We ran ωB97X-D3(BJ) on the gas-phase ligand exchange IrH(CO)4 + SiH3N(CH3)2 → Ir(N(CH3)2)(CO)4 + SiH4 and found that its d(Ir-H) for the reacting bond of reactant 1 is 1.62 angstrom, its Mayer bond order in reactant 1 of the Ir–H bond involved in the reaction is 0.76, its Ir partial charge in the first reactant (Hirshfeld scheme) is -0.02 e, its reacting Si-N bond distance in reactant 2 is 1.72 angstrom, its MBO of the reacting Si–N bond in reactant 2 is 1.11 and its Hirshfeld (stockholder) charge of silicon in the second reactant is 0.34 e.